Simulation summary

Compound, Symmetry, Case, Theory, Remark, Result
GeTe2 (germanium ditelluride), "C2/c, monoclinic", "(001)-oriented surface, 11.5 Å thick layer", hybrid DFT (HSE06), -, calculated direct band gap 1.227 eV
La2Pd3RuGe4, P-4m2, "neutral La vacancy, 30-atom cell, from the pure elements", r2SCAN+SOC, doubtful: it includes the strain energy of another functional's geometry, defect formation energy 4.43 eV
Cu2Y3, "Cmmm, orthorhombic", "(110)-oriented surface, 8.5 Å thick layer", DFT (PBEsol), -, "near-Fermi-level density of states (DOS, window half-width ≈ 0.2 eV) 1.069 states/eV per atom"
In2Po5, "C2/m, monoclinic", "isolated sheet, 2 layers thick", rVV10, -, cleavage energy 0.46 J/m2
hcp iron, "P63/mmc, hexagonal", "Ru substitutional, substituted fraction x = 1/36", DFT (PBEsol), "doubtful: the cells may be in different spin or electronic states, so their differences needn't come from the stated change", relative change in volume per atom 1.408 %
GaCuZr, "Imm2, orthorhombic", "neutral Ga monovacancy, calculated in a cell of 24 atoms", SOGGA, -, "near-Fermi-level density of states (DOS, window half-width ≈ 0.4 eV) 0.736 states/eV per atom"
TiS (titanium monosulfide), "I41md, tetragonal", "(110)-oriented surface, 11.3 Å thick layer", hybrid DFT (HSE06), doubtful: it includes the strain energy of another functional's geometry, E_surf 1.55 J/m2
ordered In0.25Ga0.75Se, "P2/m, monoclinic", "isolated sheet, thickness 1 layer", HSE06+D3, -, calculated electronic band gap 2.64 eV